Simulation summary

According to B3LYP-D4/C-PCM, the third transition state in the aqueous cleavage of the Zr-N bond of ZrF3-NH2 (a cluster model of the oxidised surface of a nitride of Zr) by H2O2 (keeping its O-O bond) (3 further explicit waters, etchant at 1 mol/L, a path on which the metal first binds the new group; at this point: Zr-N breaks) has a length of the Zr–N bond to the leaving group of 3.007 Å and a magnitude of the imaginary vibrational frequency of 152 cm-1. According to B3LYP-D4/C-PCM, the third transition state in the aqueous cleavage of the Zr-N bond of ZrF3-NHZr(OH)3 (a cluster model of the oxidised surface of a nitride of Zr) by HF2⁻ (3 further explicit waters, etchant at 1 mol/L, a path on which the metal first binds the new group; at this point: Zr-N breaks) has a length of the Zr–N bond to the leaving group of 3.236 Å and a magnitude of the imaginary vibrational frequency of 99 cm-1.